Simulation summary

1. Ag6LaSr2 (space group P6/mmm): r2SCAN interband ε2 at 3 eV 5.3, interband ε2 at 5 eV 4.1
2. Al3Pd4Mg (space group P4/mmm): r2SCAN interband ε2 at 0.5 eV 29, interband ε2 at 0.75 eV 8.3, interband ε2 at 1 eV 3.5, interband ε2 at 1.25 eV 1.7, interband ε2 at 1.5 eV 1.1, interband ε2 at 2 eV 1.4
3. InPt2Sb (space group P-6m2): r2SCAN interband ε2 at 3 eV 11, interband ε2 at 5 eV 8.5
4. ZrTeSe (space group P3m1): r2SCAN+rVV10 interband ε2 at 3 eV 4.3, interband ε2 at 5 eV 11
5. RhLa2Ge3 (space group Pmm2): r2SCAN interband ε2 at 0.5 eV 54, interband ε2 at 0.75 eV 38, interband ε2 at 1 eV 30, interband ε2 at 1.25 eV 25, interband ε2 at 1.5 eV 19, interband ε2 at 2 eV 19
6. RhZr4 (space group I4/m): r2SCAN interband ε2 at 3 eV 14, interband ε2 at 5 eV 10
7. Ga7MgAc2 (space group P-4m2): r2SCAN interband ε2 at 3 eV 21, interband ε2 at 5 eV 5.3
8. NbCuSe2 (space group P6_3mc): r2SCAN interband ε2 at 3 eV 11, interband ε2 at 5 eV 7.9
9. ordered Hf0.5Zr0.5Si (space group Amm2): r2SCAN interband ε2 at 3 eV 15, interband ε2 at 5 eV 12
10. Mo5Nb (space group Cmmm): r2SCAN interband ε2 at 0.5 eV 40, interband ε2 at 0.75 eV 22, interband ε2 at 1 eV 26, interband ε2 at 1.25 eV 31, interband ε2 at 1.5 eV 34, interband ε2 at 2 eV 29
11. Ga3AuPd4Ca2 (space group P-4m2): r2SCAN interband ε2 at 3 eV 7.5, interband ε2 at 5 eV 5.2
12. CaAgZn11 (space group C2/m): r2SCAN interband ε2 at 0.5 eV 112, interband ε2 at 0.75 eV 71, interband ε2 at 1 eV 49, interband ε2 at 1.25 eV 34, interband ε2 at 1.5 eV 29, interband ε2 at 2 eV 25
13. In4Pd5Ti (space group P4/mmm): r2SCAN interband ε2 at 3 eV 9.6, interband ε2 at 5 eV 8.5
14. IrCuCa2N2 (space group Pmmm): r2SCAN interband ε2 at 0.5 eV 11, interband ε2 at 0.75 eV 9.4, interband ε2 at 1 eV 11, interband ε2 at 1.25 eV 9.1, interband ε2 at 1.5 eV 6.1, interband ε2 at 2 eV 3.8
15. AlInYLa (space group F-43m): r2SCAN interband ε2 at 3 eV 9.9, interband ε2 at 5 eV 4.6
16. AgPd3 (space group Pmm2): r2SCAN interband ε2 at 0.5 eV 95, interband ε2 at 0.75 eV 51, interband ε2 at 1 eV 35, interband ε2 at 1.25 eV 27, interband ε2 at 1.5 eV 22, interband ε2 at 2 eV 16
17. PtPd3Ca3 (space group Cmcm): r2SCAN interband ε2 at 3 eV 9.2, interband ε2 at 5 eV 5.0
18. CuIr5Mg2B2 (space group P4/mbm): r2SCAN interband ε2 at 0.5 eV 46, interband ε2 at 0.75 eV 31, interband ε2 at 1 eV 20, interband ε2 at 1.25 eV 26, interband ε2 at 1.5 eV 25, interband ε2 at 2 eV 14
19. ZnRu2Sb (space group Fm-3m): r2SCAN interband ε2 at 0.5 eV 20, interband ε2 at 0.75 eV 7.8, interband ε2 at 1 eV 4.0, interband ε2 at 1.25 eV 3.8, interband ε2 at 1.5 eV 5.5, interband ε2 at 2 eV 15
20. Sn4PdRh3La2 (space group P-4m2): r2SCAN interband ε2 at 0.5 eV 88, interband ε2 at 0.75 eV 48, interband ε2 at 1 eV 29, interband ε2 at 1.25 eV 18, interband ε2 at 1.5 eV 11, interband ε2 at 2 eV 12
21. RhZrMg (space group Pnma): r2SCAN interband ε2 at 3 eV 14, interband ε2 at 5 eV 10
22. Sn4Cu2Pt (space group R-3m): r2SCAN interband ε2 at 3 eV 13, interband ε2 at 5 eV 5.9
23. Ga6Ti5Hf (space group Immm): r2SCAN interband ε2 at 0.5 eV 22, interband ε2 at 0.75 eV 21, interband ε2 at 1 eV 15, interband ε2 at 1.25 eV 20, interband ε2 at 1.5 eV 21, interband ε2 at 2 eV 17
24. gersdorffite (NiAsS) (space group P2_13): r2SCAN interband ε2 at 3 eV 23, interband ε2 at 5 eV 7.3
25. AuTa4C2S (space group P-6m2): r2SCAN interband ε2 at 3 eV 12, interband ε2 at 5 eV 11
26. SnGa2Ta5 (space group Fmmm): r2SCAN interband ε2 at 0.5 eV 64, interband ε2 at 0.75 eV 32, interband ε2 at 1 eV 28, interband ε2 at 1.25 eV 28, interband ε2 at 1.5 eV 24, interband ε2 at 2 eV 21
27. BiO2 (space group P4_2/mnm): r2SCAN interband ε2 at 3 eV 5.1, interband ε2 at 5 eV 3.4
28. La2Rh3ZnGe4 (space group P-4m2): r2SCAN interband ε2 at 3 eV 9.0, interband ε2 at 5 eV 7.8
29. ordered Hf2Sn0.5Si0.5 (space group P4/mcc): r2SCAN interband ε2 at 0.5 eV 43, interband ε2 at 0.75 eV 32, interband ε2 at 1 eV 26, interband ε2 at 1.25 eV 24, interband ε2 at 1.5 eV 20, interband ε2 at 2 eV 17
30. ZrMn4Ag3O12 (space group Im-3): r2SCAN+U interband ε2 at 3 eV 6.7, interband ε2 at 5 eV 4.8
31. Y6ScS8 (space group Fm-3m): r2SCAN interband ε2 at 0.5 eV 15, interband ε2 at 0.75 eV 9.2, interband ε2 at 1 eV 5.8, interband ε2 at 1.25 eV 2.4, interband ε2 at 1.5 eV 1.1, interband ε2 at 2 eV 1.1
32. Zn2AuAg3 (space group C2/m): r2SCAN interband ε2 at 3 eV 4.2, interband ε2 at 5 eV 3.9